When the gas-phase reaction Pt(vtms)(CO)3 → Pt(CO)3 + SiMe3(vinyl) (vtms: vinyltrimethylsilane) is calculated with r2SCAN-D4//PBE0-D3(BJ) (remark: not checked against measurements), the bond strength as the dissociation enthalpy at T = 298 K is 44.3 kJ mol⁻¹. When the gas-phase reaction TaF4(NEt2) → TaF4 + NEt2 is calculated with ωB97M(2)//PBE0-D3(BJ) (remark: not checked against measurements), the bond strength as the dissociation enthalpy at T = 298 K is 368.5 kJ mol⁻¹. We ran ωB97M-V//PBE0-D3(BJ) on the gas-phase reaction BMe2(acac) → BMe2 + acac (acac: acetylacetonato) (remark: not checked against measurements) and found that its bond strength as the dissociation enthalpy at T = 298 K is 553.5 kJ mol⁻¹, its Gibbs free energy of reaction at 298 K and 1 bar is 485 kJ mol⁻¹, its Gibbs free energy of reaction at 500 K and 1 bar is 439 kJ mol⁻¹ and its Gibbs free energy of reaction at 700 K and 1 bar is 393 kJ mol⁻¹. We ran r2SCAN-D4//PBE0-D3(BJ) on the gas-phase reaction TiEt2 → TiEt + Et (remark: a ground state's spin is unsure) and found that its bond strength as the dissociation enthalpy at T = 298 K is 236.5 kJ mol⁻¹. We ran ωB97M-V//PBE0-D3(BJ) on the gas-phase reaction GaF3(NMe3) → GaF3 + NMe3 (remark: this method missed its lab check) and found that its bond strength as the dissociation enthalpy at T = 298 K is 181.4 kJ mol⁻¹, its Gibbs free energy of reaction at 298 K and 1 bar is 133 kJ mol⁻¹, its Gibbs free energy of reaction at 500 K and 1 bar is 99 kJ mol⁻¹ and its Gibbs free energy of reaction at 700 K and 1 bar is 65 kJ mol⁻¹. When the gas-phase reaction ZrCl3(OtBu) → ZrCl3 + OtBu is calculated with r2SCAN-D4//PBE0-D3(BJ) (remark: not checked against measurements), the bond strength as the dissociation enthalpy at T = 298 K is 483.0 kJ mol⁻¹. We ran ωB97M(2)//PBE0-D3(BJ) on the gas-phase reaction FeI → Fe + I (remark: a ground state's spin is unsure) and found that its bond strength as the dissociation enthalpy at T = 298 K is 227.8 kJ mol⁻¹. When the gas-phase reaction Sn(SH)4 → Sn(SH)3 + SH is calculated with r2SCAN-D4//PBE0-D3(BJ) (remark: not checked against measurements), the bond strength as the dissociation enthalpy at T = 298 K is 267.4 kJ mol⁻¹. When the gas-phase reaction ZrEt(OMe)3 → Zr(OMe)3 + Et is calculated with ωB97M-V//PBE0-D3(BJ) in PySCF (remark: not checked against measurements), the bond strength as the dissociation enthalpy at T = 298 K is 276.1 kJ mol⁻¹. We ran CCSD(T)//PBE0-D3(BJ) on the gas-phase reaction SeHCl → SeCl + H and found that its bond strength as the dissociation enthalpy at T = 298 K is 300.2 kJ mol⁻¹. When the gas-phase reaction Sr(OiPr)2 → Sr(OiPr) + OiPr is calculated with ωB97M(2)//PBE0-D3(BJ) (remark: not checked against measurements), the bond strength as the dissociation enthalpy at T = 298 K is 379.1 kJ mol⁻¹. When the gas-phase reaction Zn(OiPr)2 → Zn(OiPr) + OiPr is calculated with ωB97M-V//PBE0-D3(BJ) (remark: not checked against measurements), the bond strength as the dissociation enthalpy at T = 298 K is 355.6 kJ mol⁻¹, the Gibbs free energy of reaction at 298 K and 1 bar is 301 kJ mol⁻¹, the Gibbs free energy of reaction at 500 K and 1 bar is 260 kJ mol⁻¹ and the Gibbs free energy of reaction at 700 K and 1 bar is 220 kJ mol⁻¹. When the gas-phase reaction ZnMe(OCH2CF3) → ZnMe + OCH2CF3 is calculated with r2SCAN-D4//PBE0-D3(BJ) (remark: not checked against measurements), the bond strength as the dissociation enthalpy at T = 298 K is 370.6 kJ mol⁻¹. We ran CCSD(T)//PBE0-D3(BJ) on the gas-phase reaction ReI(CO)5 → Re(CO)5 + I and found that its bond strength as the dissociation enthalpy at T = 298 K is 271.0 kJ mol⁻¹. When the gas-phase reaction SiH3(NsBu2) → SiH3 + NsBu2 is calculated with ωB97M(2)//PBE0-D3(BJ) (remark: not checked against measurements), the bond strength as the dissociation enthalpy at T = 298 K is 367.1 kJ mol⁻¹. We ran r2SCAN-D4//PBE0-D3(BJ) on the gas-phase reaction BF3(OMe2) → BF3 + Me2O (remark: this method missed its lab check) and found that its bond strength as the dissociation enthalpy at T = 298 K is 60.5 kJ mol⁻¹.